compound, case, functional, remark, result
clean ruthenium (0001) surface, "reaction [C4H9S]* + Ti(NMe2)4 → NMe2* + [C4H9S]Ti(NMe2)3 (Ti(NMe2)4 = tetrakis(dimethylamido)titanium) at a full inhibitor layer of butanethiol (bound by BuSH → C4H9S* + ½ H2; 5.7 per nm²), less one molecule per cell,, supercell area of 1.57 nm²", rev-vdW-DF2//r2SCAN+rVV10, "not checked against measurements; from a constrained structure, not a true saddle", apparent activation energy relative to the separated reactants 3.89 eV; surface reaction barrier starting from the adsorbed state 4.45 eV
a-SiO2 slab with 4.1 surface OH per nm², "reaction O-H* + HfI4 → O-HfI3* + HI at a full inhibitor layer of bis(dimethylamino)dimethylsilane (bound by SiMe2(NMe2)2 + H* → SiC4H12N* + C2H7N; 2.1 per nm²), supercell area of 1.45 nm²", r2SCAN+rVV10, not checked against measurements; one patch of a glass that a learned potential made; the slab has a lower form, "apparent activation energy relative to the separated reactants -0.05 eV; surface reaction barrier starting from the adsorbed state 0.60 eV; shift of the transition-state energy by the inhibitor, inhibited less uninhibited surface, each at its best site 0.76 eV; reaction energy with the products still adsorbed, referenced to the separated reactants -0.14 eV; ΔE_rxn (separated reactants → separated products) -0.48 eV"
a-Si3N4 surface bearing 4.3 NH2 groups and 4.3 NH groups per nm², "reaction Mo(CO)6 → Mo(CO)5* + CO at a full inhibitor layer of butylamine (bound by BuNH2 → C4H11N*; 1.7 per nm²), supercell area of 1.16 nm²", rev-vdW-DF2//r2SCAN+rVV10, not checked against measurements; its edge-sharing tetrahedra may be unusually reactive; one patch of a glass that a learned potential made; the reference layer relaxed to a lower form; the slab has a lower form, "apparent activation energy relative to the separated reactants 0.60 eV; surface reaction barrier starting from the adsorbed state 1.07 eV; shift of the transition-state energy by the inhibitor, inhibited less uninhibited surface, each at its best site -0.06 eV; reaction energy with the products still adsorbed, referenced to the separated reactants -0.11 eV; ΔE_rxn (separated reactants → separated products) 0.11 eV"
clean tungsten (110) surface, "reaction HfCpCl3 → Hf(C5H5)Cl2* + Cl* (HfCpCl3 = trichloro(cyclopentadienyl)hafnium) at a full inhibitor layer of acetylacetone (enol) (bound by Hacac → C5H7O2* + ½ H2; 2.7 per nm²), supercell area of 1.48 nm²", optB88-vdW//r2SCAN+rVV10, "not checked against measurements; from a constrained structure, not a true saddle", apparent activation energy relative to the separated reactants 1.12 eV; surface reaction barrier starting from the adsorbed state 1.79 eV
"OH-covered Cu2O(100) (5.6 bridging OH per nm²), a model for native Cu oxide", "reaction Ru(tmm)(CO)3 → Ru(tmm)(CO)2* + CO (Ru(tmm)(CO)3 = tricarbonyl(trimethylenemethane)ruthenium) at a full inhibitor layer of 3-hexyne (bound by hexyne + H* → C6H11*; 2.8 per nm²), supercell area of 1.43 nm²", r2SCAN+rVV10, not checked against measurements; a higher saddle may lie on the way; an unconfirmed saddle, "apparent activation energy relative to the separated reactants 2.13 eV; surface reaction barrier starting from the adsorbed state 2.65 eV; shift of the transition-state energy by the inhibitor, inhibited less uninhibited surface, each at its best site 1.66 eV"
a-TiO2 slab with 4.1 surface OH per nm², "reaction O-H* + MoCl5 → O-MoCl4* + HCl at a full inhibitor layer of 3-hexyne (bound by hexyne + H* → C6H11*; 2.7 per nm²), less one molecule per cell,, supercell area of 1.46 nm²", rev-vdW-DF2//r2SCAN+rVV10, not checked against measurements; an unconfirmed saddle; its electronic state is in doubt; one patch of a glass that a learned potential made, "apparent activation energy relative to the separated reactants -0.08 eV; surface reaction barrier starting from the adsorbed state 1.08 eV; shift of the transition-state energy by the inhibitor, inhibited less uninhibited surface, each at its best site 0.63 eV"
a-Al2O3 slab with 7.2 surface OH per nm², "reaction Mo(C6H6)2 → Mo(C6H6)* + C6H6 at a full inhibitor layer of acetylacetone (enol) (bound by Hacac + OH* → C5H7O2* + H2O; 3.6 per nm²), less one molecule per cell,, supercell area of 1.11 nm²", r2SCAN+rVV10, "not checked against measurements; a lower path may exist; a structure isn't fully relaxed; from a constrained structure, not a true saddle; one patch of a glass that a learned potential made; the constraint may raise the top; the slab has a lower form; the true top may be higher", "apparent activation energy relative to the separated reactants 1.82 eV; shift of the transition-state energy by the inhibitor, inhibited less uninhibited surface, each at its best site 0.91 eV"
amorphous HfO2 with 6.7 OH per nm², "reaction [C5H9O2]* + HfCp(NMe2)3 → NMe2* + [C5H9O2]Hf(C5H5)(NMe2)2* (HfCp(NMe2)3 = (cyclopentadienyl)tris(dimethylamido)hafnium) at a full inhibitor layer of pivalic acid (bound by tBuCOOH + OH* → C5H9O2* + H2O; 3.3 per nm²), less one molecule per cell,, 1.19 nm² cell", ωB97M-V//r2SCAN+rVV10, not checked against measurements; an unconfirmed saddle; one patch of a glass that a learned potential made, apparent activation energy relative to the separated reactants 0.57 eV; surface reaction barrier starting from the adsorbed state 1.84 eV
"monoclinic ZrO2(-111), hydroxylated (4.5 bridging OH per nm²)", "reaction O-H* + MoO2Cl2 → O-MoO2Cl* + HCl, supercell area of 1.33 nm²", ωB97M-V//r2SCAN+rVV10, r2SCAN+rVV10 missed its lab check on barriers; a higher saddle may lie on the way; the saddle covers only part of the step, apparent activation energy relative to the separated reactants -2.15 eV
clean copper (111) surface, "reaction Hf(NMe2)4 → C8H23HfN4* + H* (by C-H scission; Hf(NMe2)4 = tetrakis(dimethylamido)hafnium) at a full inhibitor layer of benzenethiol (bound by PhSH → C6H5S* + ½ H2; 5.4 per nm²), less one molecule per cell,, supercell area of 1.48 nm²", optB88-vdW//r2SCAN+rVV10, "not checked against measurements; a higher saddle may lie on the way; a surface atom is drawn up, over an unknown barrier; an unconfirmed saddle; the inhibitors move aside, over an unknown barrier", apparent activation energy relative to the separated reactants 1.92 eV; surface reaction barrier starting from the adsorbed state 2.75 eV
a-Si:H with 10 at.% H (H12Si108 model), "reaction Si-H + H2 → Si-H + H2 of one molecule with one Si-H bond, cleaving one typical 1.5 Å bond, attacked Si center with r_Si–H = 1.50 Å and r_Si–Si = 2.38/2.39/2.41 Å, leaving H coordinated by 1 Si", PBE0-D3(BJ) on r2SCAN+rVV10 geometries, "barely checked against measurements; a learned potential made the glass; other bonds change too; some cells of the glass have a lower form; probably about 0.2 eV too low, to judge by coupled cluster on molecules", reaction barrier measured from the free molecule and the empty glass 2.41 eV
clean 2×1-reconstructed Si(001) surface with one Ge atom at the nearest like surface site to which the reaction site is not bonded, "reaction PH3(g) → PH2* + H* (dissociative adsorption) at the two atoms of one dimer (bare Si and bare Si), surface supercell of 2.36 nm²", HSE06-D3(BJ)//r2SCAN+rVV10, r2SCAN+rVV10 missed its lab check on barriers, TS energy vs. separated reactants -0.61 eV; reverse reaction barrier 1.79 eV